Formula, Symmetry, Method, Result
Ta₄Nb₃W₂, "C2/m, no. 12", DFT (r2SCAN), reflectivity at 450 nm 50 %; reflectivity at 550 nm 51 %; reflectivity at 633 nm 52 %; reflectivity at 650 nm 52 %
LaPdGe₃, "I4mm, no. 107", DFT (r2SCAN), compression modulus 96 GPa
Cs₃NaSn₄, "Cmcm, no. 63", DFT (r2SCAN), heat of formation -0.40 eV/atom
Ba₂CaAg₃Sn₄, "P4̄m2, no. 115", DFT (r2SCAN), compression modulus 46 GPa